Simulation summary

tetragonal AuBa₂In₃Pt₄ (space group #115) by r2SCAN -> energy of formation -0.71 eV/atom